DFT results

ZnAlAsSe (R3m, no. 160)
functional: r2SCANh
cell volume per atom: 22.7 A^3/atom

Rh$_2$MoO$_6$ (100) (P4$_2$/mnm, no. 136)
functional: r2SCAN+rVV10
E$_{surf}$: 1.70 J/m²

La$_2$NiRh$_2$ (Cmce, no. 64)
functional: r2SCAN
shear modulus: 12 GPa
E: 34 GPa

Cu$_3$Au$_4$In (001) (I4/mmm, no. 139)
functional: r2SCAN
E$_{surf}$: 1.02 J/m²